Task: estimate the B2GP-PLYP-D3(BJ)//ωB97X-D3(BJ) result for the gas-phase dissociative electron attachment e⁻ + tBuCHO → CH3C(CH2)(CH3)CHO⁻ (rearranged) + H (parent molecule: 2,2-dimethylpropanal) (remark: not checked against measurements).
Answer: thermochemical threshold energy at 0 K 3.25 eV

Task: estimate the RPBE + harmonic transition-state theory on rescaled r²SCAN geometries and vibrations result for $\mathrm{F_{i}}$ migration in TiSi$_2$ [Cmcm] (along the [001] axis of most rapid transport, exposed to HF and H$_2$ at 1 bar each, treated as a dilute solid solution with no compound precipitation) (remark: not checked against measurements).
Answer: log10 of the permeability in atoms/(m s) (100 °C) -33.3, log10 of the permeability in atoms/(m s) (400 °C) -10.7 and log10 of the permeability in atoms/(m s) (800 °C) -0.1

Task: estimate the PBEsol + a Boltzmann size-effect model result for β-MgPd3 [Pm-3m] (averaged over orientations, single crystal with fully diffuse surfaces) (remark: not checked against measurements; its bulk resistivity comes from a calculation that missed its lab check).
Answer: square-wire resistivity at 295 K (5 nm wide) 26.5 μΩ cm, square-wire resistivity at 295 K (10 nm wide) 18.1 μΩ cm, square-wire resistivity at 295 K (20 nm wide) 13.6 μΩ cm and square-wire resistivity at 295 K (50 nm wide) 10.8 μΩ cm

Task: estimate the TASK result for an O vacancy near an interface of the Hf$_{0.5}$Zr$_{0.5}$O$_2$/SiO$_2$/Si(001) stack (1.8 Å into the amorphous Hf0.5Zr0.5O2 from interface 3, the second interface of SiO2 with Hf0.5Zr0.5O2, at a site bonded to 1 Hf + 1 Si) (remark: one site in one model; one charge is only metastable; not converged with the cell's size; a lower structure may be missing; the same calculation in HSE06 missed its lab check).
Answer: transition level above valence band of Si (+2/0) -0.93 eV

Task: estimate the transition-state theory on optB88-vdW//r²SCAN+rVV10 result for the reaction O-H* + MoOF4 → O-MoOF3* + HF at a full inhibitor layer of (dimethylamino)trimethylsilane (bound by SiMe3(NMe2) + H* → SiC3H9* + C2H7N; 2.7 per nm²) on a-Al$_2$O$_3$ (7.2 OH/nm²) (surface cell area 1.11 nm², p = 10 Pa) (remark: not checked against measurements; one patch of a glass that a learned potential made; the slab has a lower form; with estimated vibrations).
Answer: log10 of the net rate per site in s⁻¹, ignoring competing reactions (250 °C) -1.8, log10 of the net rate per site in s⁻¹, ignoring competing reactions (400 °C) -1.4 and log10 of the net rate per site in s⁻¹, ignoring competing reactions (550 °C) -1.1

Q: What does CCSD(T)//PBE0-D3(BJ) give for the gas-phase reaction Al(OEt)3 → Al(OH)(OEt)2 + C2H4 (remark: not checked against measurements)?
A: The activation enthalpy at 298 K (one step) is 268.5 kJ/mol.

Q: What does DFT (PBEsol) give for the layered Ruddlesden-Popper perovskite Sr$_4$Ti$_3$O$_{10}$ ((001) film clamped to the lattice of SrVO3, space group Cmce, the ideal Ruddlesden-Popper cell's axes a ≤ b, single domain at 0 K and fixed strain) (remark: the same calculation in r2SCAN+rVV10 missed its lab check)?
A: The mean static permittivity is 83.0, the static permittivity normal to the film is 53.9, the static permittivity along a is 97.5, the static permittivity along b is 97.5 and the static permittivity along c is 53.9.

Q: What does HSE06-D3(BJ) on r²SCAN+rVV10 geometries give for 5L-MoS$_2$ in the AbA/BaB/AbA/BaB/AbA configuration (sites labeled bottom to top, uppercase for anions and lowercase for cations) (remark: not checked against measurements)?
A: The electrostatic potential step (vacuum above minus below) is 0.0 mV and the out-of-plane 2D polarization (positive upward) is 0.000 pC/m.